Calculations on Ba5As4 in Cmce with r2SCAN+rVV10 yield a distance to the next valence band of 0.36 eV.